- Mn2Fe4PdNi5 [P2/m], Re substituting for Mn, 1 in 4: HSE D(E) averaged from about 0.4 eV below to about 0.4 eV above E_F 0.390 states/eV per atom, spin polarisation of the electronic states near the Fermi level -14.93 %, M_tot per cell 41.73 μ_B, maximum spin magnetic moment on a single atom 3.920 μ_B
- Al8Ge [I4/mmm], neutral Al vacancy (next to 11 Al and 1 Ge), 27-atom cell: r²SCAN mean radial shift ⟨Δr⟩ of the defect's first neighbours (negative if inward) -0.033 angstrom, maximum atomic displacement in the host lattice 0.132 angstrom
- (100)-oriented tetragonal CuGa₃Gd surface [#107], 6.1 Å thick film: HSE12 electron work function 4.1 eV
- GaF3, (10-10) film, about 7 Å thick, with Br for the outermost F: GGA-PBEsol VBM depth below vacuum 7.9 eV
- monoclinic HfTe₄Ti [#10], nanosheet, 1L nanosheet: r²SCAN+D3(BJ) ⟨d_NN⟩ 2.807 angstrom, thickness between the outermost atoms 3.497 angstrom, lattice parameter a 3.883 angstrom, b lattice parameter 6.728 angstrom
- ThCr2Si2-type Co₂LaSi₂, platinum at the cobalt position, 1-in-10 replacement: GGA-PBEsol ΔE_sub -0.7 eV
- monoclinic BrCl₂Lu [#12]: rev-vdW-DF2 B_0 15 GPa
- (112̄0)-oriented trigonal HgSe₄Zn₃ surface [#156], 4.1 Å thick film: GGA-PBEsol electron affinity 3.6 eV
- In2AlN3 [P3m1], C substituting for N (site 2 of 6), 1 in 18: r²SCAN theoretical largest energy gap near the Fermi level 0.624 eV, theoretical HOMO-LUMO energy gap ΔE_HL 0.000 eV
- orthorhombic Cd₂HgSe₄Zn [#38], neutral mercury monovacancy, cell size N_atoms = 32: HISS (remark: doubtful: the cells may be in different spin or electronic states, so their differences needn't come from the stated change) theoretical largest energy gap near the Fermi level 1.162 eV
- (100)-oriented tetragonal Au₂Mg₂Y surface [#139], 6.1 Å thick film: WC D(E) averaged from about 0.2 eV below to about 0.2 eV above E_F 0.635 states/eV per atom
- tetragonal AlGa₂InSb₄ [#111], neutral aluminum self-interstitial, 32-atom cell, chemical potentials of the pure elements: GGA-PBEsol E_f 1.9 eV
- Zr4AuGa [P4/mcc], (101) surface, 4.2 Å film: r²SCAN ⟨d_NN⟩ 2.796 angstrom, z_max − z_min of the slab's atomic positions 2.661 angstrom, minimum atomic pair distance r_min 2.714 angstrom
- rhombohedral CoGeSiZr [#160]: BEEF-vdW D(E) averaged from about 0.4 eV below to about 0.4 eV above E_F 0.586 states/eV per atom
- (101̄1)-oriented trigonal BaF₆V₂ surface [#162], 14.3 Å thick film: HSE (remark: not the ground state) electron affinity 1.4 eV
- (100)-oriented orthorhombic Ca₂Ir₂Ni surface [#71], 4.3 Å thick film: GGA-PBEsol surface energy γ 1.4 J/m²